low-density a-InGaZnO₄ model with ρ = 5.53 g·cm⁻³, In atom (bonded to 5 O at 2.06 to 2.41 Å), defect-free, quenched sample 7 by r2SCAN with semicore states (remark: such values missed their lab check, which had only other elements; a learned potential made the glass) -> nuclear quadrupole interaction constant C_Q(¹¹⁵In) 130 MHz